DFT results

1. monoclinic hafnium oxide (P21/c, monoclinic), Ti dopant on a Hf site complexed with the Li interstitial (Ti(Hf)–Li(i)), charge 0, spin 1/2, about C1 symmetry, nucleus: O with 1 Ti at 2.12 Å and 3 Hf at 2.13 to 2.22 Å, 2.12 Å from the atom with the most spin: hybrid DFT (HSE06) ¹⁷O A-tensor eigenvalue of smallest magnitude -1.71 MHz, intermediate-magnitude principal value of the ¹⁷O hyperfine tensor 3.34 MHz, largest-magnitude principal value of the ¹⁷O hyperfine tensor 4.21 MHz, A_iso^core(¹⁷O) 0.49 MHz